First-principles data

Within r2SCAN, Ga5CoDy (P4/mmm) is found to have a DOS(E_F) of 0.25 per eV per atom. SnWTa14 (Cmmm) was studied in r2SCAN, where its density of states at the Fermi energy including spin-orbit interaction equals 1.10 per eV per atom. AlSbO4 (Pnc2) was studied in r2SCAN, where its number of electrons in occupied 3p states per Al atom equals 0.7, its VBM-referenced center of mass of the occupied Al 3p partial DOS equals -3.94 eV, its number of electrons in occupied 5s states per Sb atom equals 0.7, its VBM-referenced center of mass of the occupied Sb 5s partial DOS equals -8.57 eV, its number of electrons in occupied 5p states per Sb atom equals 1.1 and its VBM-referenced center of mass of the occupied Sb 5p partial DOS equals -5.21 eV. Within r²SCAN+U, CrBiO4 (Cmmm) is found to have an electron effective mass along [100] of 0.43 m₀, an effective electron mass in the b direction of 0.58 m₀ and a c-axis electron effective mass of 0.75 m₀. Ba3Ge6O9N4 (P3) was studied in HSE06, where its theoretical smallest direct band-gap energy E_g,dir equals 4.87 eV and its theoretical energy gap including spin-orbit interaction equals 4.76 eV. RhPd5Pt6 (Immm) was studied in r2SCAN, where its average volume of rhodium atoms by Bader partitioning equals 13.7 Å³, its average volume of palladium atoms by Bader partitioning equals 13.9 Å³ and its average volume of platinum atoms by Bader partitioning equals 16.2 Å³. Within r2SCAN, GaZnY2 (P4/mmm) is found to have a N_4d(E_F) of Y in states/(eV·Y atom) of 1.06, a N_3d(E_F) of Zn in states/(eV·Zn atom) of 0.018, a N_4s(E_F) of Ga in states/(eV·Ga atom) of 0.024 and a N_4p(E_F) of Ga in states/(eV·Ga atom) of 0.27. Within r2SCAN, Sr3LaIr8 (R3m) is found to have a log-log slope of magnetic moment versus volume of 2.15 and an inverse volume compressibility of 167 GPa.